DFT results

- a bilayer of MoSSe (Se-Mo-S from the bottom) on MoSSe (S-Mo-Se from the bottom) sliding from AbA BcB to AbA CaC stacking, under a vertical pressure of 4 GPa, sites lettered from the bottom, anions in capitals: rev-vdW-DF2 (remark: not checked against measurements; sensitive to the choice of valence shells) energy of a shear domain wall (Frenkel-Kontorova model) 1.434 eV/nm, energy of a tensile domain wall (Frenkel-Kontorova model) 2.300 eV/nm, width of a tensile domain wall (Frenkel-Kontorova model) 3.95 nm